compound  symmetry  method  remark  formation energy [eV per atom]
Al2SbBi  I-42d  hybrid DFT (HSE06)  doubtful: it includes the strain energy of another functional's geometry  -0.16
Al2B2AsP3  #6  RPA@r2SCAN  -  -0.38
CsRbN3I  P4212  PET-MAD-S 1.6 (machine-learned potential)  -  -0.79
CaPtCuGe2 (calcium platinum copper germanide)  #119  hybrid DFT (HSE06)  doubtful: it includes the strain energy of another functional's geometry  -0.61